Computed values

Q: What does DFT-r2SCAN give for LiNbO3-type magnesium metastannate?
A: The lattice thermal conductivity in its best direction at 300 K by the Boltzmann equation in r2SCAN is 20.50 W/(m K).

Q: What does DFT-r2SCAN give for orthorhombic manganese iridium oxide (MnIrO4) (#65) (temperature: 300) (remark: without scattering by electrons or spins; metallic, and in good metals electrons carry most of the heat; the lattice part leaves out scattering by electrons, so may be too high)?
A: The lattice thermal conductivity in its best direction at 300 K by the Boltzmann equation in r2SCAN is 56.90 W/(m K), the mean lattice thermal conductivity with one isotope of each element at 300 K by the Boltzmann equation in r2SCAN is 39.16 W/(m K), the lattice thermal conductivity along a at 300 K by the Boltzmann equation in r2SCAN is 31.80 W/(m K), the lattice thermal conductivity along b at 300 K by the Boltzmann equation in r2SCAN is 27.94 W/(m K) and the lattice thermal conductivity along c at 300 K by the Boltzmann equation in r2SCAN is 56.90 W/(m K).